Calculated properties

PBEsol+D3(BJ) gives ordered MgSe₀.₅S₀.₅ (#115) (uniaxial strain ε = -1% along [100]) a volume per atom of 23.5 A^3/atom.
MACE-MPA-0 (machine-learned potential) predicts that Pt₆NiRu (#139) has an arithmetic mean of the Voigt and Reuss shear moduli of 78.74 GPa, a Young's modulus (Voigt–Reuss–Hill average) of 214.8 GPa, an elastic stiffness coefficient c11 of 338.8 GPa, an elastic stiffness coefficient c12 of 230.4 GPa, an elastic stiffness coefficient c13 of 222.6 GPa and an elastic stiffness coefficient c33 of 341.9 GPa.
TM gives SnPtCd₂ (#36) a mean density of states in a window of roughly ±0.2 eV centred on E_F of 0.358 states/eV per atom.
r2SCAN meta-GGA gives InPt₂Cr (#123) (biaxial ε_∥ = -1.2%, (001) plane) a magnetic moment of 0.00 Bohr magnetons per atom.
MS0 gives OsS2Br12 (C2/m) a magnetic moment of 0.13 Bohr magnetons per atom.
r2SCAN meta-GGA gives Sc5Pt4Li (P4/mmm) (-1.6% biaxial strain in the (001) plane) a unit cell dimension a of 3.319 Å, a c of 16.44 Å, a crystallographic density D_x of 9.280 g/cm³, an average nearest-neighbor distance of 2.832 Å, a minimum first-shell coordination distance d_min of Li of 2.991 Å and a d_max from Li to its first coordination shell of 3.356 Å.
HSE12s predicts that GaBN2 (P-6m2) has a computed smallest direct gap of 3.241 eV.
DFT (PBEsol) gives AlIn₄N₄Sb (#160) (biaxial ε_∥ = -2%, (0001) plane) a volume per atom of 16.6 A^3/atom.
DFT (PBEsol) predicts that CrRb₂Cl₂Br₂ (#139) has a formation energy per atom of -1.51 eV per atom.
HSE06 hybrid DFT gives Ta2Nb3 (I4/mmm) a wavenumber of the lowest-lying optical phonon at the Brillouin zone centre (negative if imaginary) of 56.61 cm⁻¹.
SevenNet-l3i5 (machine-learned potential) gives IrLaSbO₆ (#149) a volume per atom of 14.3 A^3/atom.
DFT (PBEsol) gives SnPb₂SrTe₃S (#6) a volume per atom of 32.1 A^3/atom.